Simulation summary

r²SCAN predicts that the zirconium nitride ZrN in P6_3/mmc has a density of states within about 0.2 eV of the Fermi level of 0.303 states/eV per atom and a mean Fermi velocity of 6.284 10⁵ m/s.
GGA-PBE predicts that the (11-20) surface of Li3InGa in R3m (9.2 Å film) (remark: doubtful) has a density of states within about 0.2 eV of the Fermi level of 0.304 states/eV per atom.
r²SCAN gives a (100)-oriented surface of potassium nickel selenide KNi2Se2 in I4/mmm (7.7 Å thick film) a density of states within about 0.2 eV of the Fermi level of 0.944 states/eV per atom.
GGA-PBEsol gives a (110)-oriented surface of AlCu intermetallic in P4/mmm (7.9 Å thick film) a density of states within about 0.2 eV of the Fermi level of 0.334 states/eV per atom.